{"compound": "amorphous multicomponent oxide with In, Ga and Zn cations in a mole ratio of 2:3:1", "system": "In atom (neighbours O at 2.07, 2.09, 2.09, 2.16 and 2.59 Å; nearest metal Ga at 3.04 Å; 1.97 Å from the defect) at an O vacancy (charge +1; the missing O was bonded to 1 In and 2 Ga; nearest metals Ga at 1.8 Å, In at 2.0 Å, Ga at 2.2 Å, Zn at 3.0 Å and In at 3.2 Å)", "method": "HSE06 on r2SCAN geometries", "remark": "a learned potential made the glass; this form is never the stable one in HSE06", "N_s↑ − N_s↓ in the atom's PAW sphere [electrons]": 0.031, "atomic p spin population (PAW sphere) [electrons]": 0.036, "atomic d spin population ρ_d within the PAW radius [electrons]": 0.016}
{"compound": "bare CoSi2(111), ending in a Si-Co-Si trilayer", "system": "ordered monolayer of the thiol C12H26S (R-SH → RS* + ½ H2, R = dodecyl), grafting density 5.47 molecules/nm², 2 per simulation cell", "method": "rev-vdW-DF2", "remark": "not checked against measurements", "SAM formation energy per molecule vs the unfunctionalized surface and gas-phase precursor (negative if exothermic) [eV]": -1.32, "energy change per unit area on reaction of the gas with the uncoated surface (negative if energy is released) [eV/nm²]": -7.2, "bare-surface work function Φ_0 [eV]": 5.31}
{"compound": "VN", "space_group": "P-6m2, no. 187", "system": "gold in an interstitial position (Au(i))", "method": "r2SCAN", "remark": "not checked against measurements; it pushes an atom of V off its site", "heat of solution of Au from bulk gold [eV]": 15.95}
{"compound": "SiO2(101) (α-cristobalite, 4.9 single silanols/nm²)", "system": "band of the O-H stretch of weakly hydrogen-bonded OH bonded to Si (one mode per cell) at the reacting site before the step O-HfCl3* + H → O-HfCl2* + HCl (earlier: HfCl4 binds at O-H and loses Cl as HCl), slab model with a cell area of 1.6 nm²", "method": "rev-vdW-DF2", "remark": "not checked against measurements", "surface-normal component of the infrared intensity per cell [km/mol]": 73}
{"compound": "[Cr(C3H4N2)2(H2O)4]³⁺(aq)", "system": "octahedral, quartet, ligand bound by 2 ring N, protonated at ring N ×2; ligand, in any protonation state: pyrazole", "method": "B3LYP-D4/C-PCM with no outer waters", "highest harmonic vibrational frequency [cm-1]": 3788}
{"compound": "Si0.5Ge0.5(100)-(2×1), with one Cl on each dimer atom", "system": "etch step Cl(g) → Cl (on the site's own Ge), with none of the surface's bonds parted, though Ge-Ge is stretched to 3.0 Å (the first reaction of Cl• near the Ge-Si dimer bond of (*Ge)2(*SiCl)GeCl), at a site where one Ge atom starts bonded to Cl at 2.16, Ge at 2.44, Ge at 2.45, Si at 2.47 Å, 1.22 nm² cell", "method": "r2SCAN+rVV10", "remark": "not checked against measurements; a structure isn't fully relaxed; its electronic state is in doubt; one random arrangement of the alloy; without the halogen atom's spin-orbit coupling", "reaction energy relative to the separated reactants [eV]": -1.41}
{"compound": "the reaction CH3OH* → CH3O* + H* on Ir(211) precovered with 1.6 hfac per nm²", "system": "1.82 nm² cell, hfac: hexafluoroacetylacetonate", "method": "r2SCAN+rVV10//rev-vdW-DF2", "remark": "the same calculation in rev-vdW-DF2 missed its lab check on clean surfaces' barriers; any barrier to entering the layer is left out", "E_TS relative to the gas-phase reactant [eV]": -0.78}
{"compound": "rocksalt-structured ZnO with 25% of its cation sites taken by Li and 25% by Al", "system": "zero stress, one Zn24Li12Al12O48 special quasirandom structure (SQS)", "method": "LDA", "remark": "the same calculation in r2SCAN+rVV10 missed its lab check", "energy relative to the wurtzite phase [meV per formula unit]": -29.1}
{"compound": "polar orthorhombic ZrO2 (space group 29) with cation-site Be at 3.12% and compensating O vacancies on 1.56% of the O sublattice", "system": "(111) film, biaxial strain ε = 0%, one Zr31BeO63 quasirandom cell, lowest-lying unconstrained +P to −P path found, 32 f.u.", "method": "HSE06 on r2SCAN+rVV10 geometries", "theoretical electronic band gap (at the transition state) [eV]": 5.58}
{"compound": "Pca2₁ HfO2 with Ba on 3.12% and Mo on 3.12% of the cation sites", "system": "zero stress, one Hf30BaMoO64 special quasirandom structure (SQS)", "method": "r2SCAN+rVV10", "cell volume per cation [Å^3]": 33.62, "average anion off-centring along the polar direction, relative to the fluorite sites [angstrom]": 0.283}
{"compound": "CO2 adsorbed on the hydroxylated (010) surface of β-Ga2O3 bearing 5.8 terminal OH/nm² and 5.8 bridging OH/nm²", "system": "molecularly adsorbed at 0.73 per nm²", "method": "ωB97M-V//r2SCAN+rVV10", "remark": "not checked against measurements", "adsorption energy (negative if bound) [eV]": -0.40}
{"compound": "aqueous cleavage of the Si-O bond of Si(OH)3-OAs(OH)2 (a cluster model of arsenic-doped oxide) by F⁻ with NH4⁺", "system": "3 additional explicit water molecules, 1 M preassociated etchant, associative pathway", "method": "LC-ωPBE-D3(BJ)/SMD//B3LYP-D4", "remark": "this method missed its lab check; the change with temperature is unreliable", "per-bond log10 TST rate (rate in s⁻¹) for 1 M preassociated etchant at T = 80 °C": 3.5}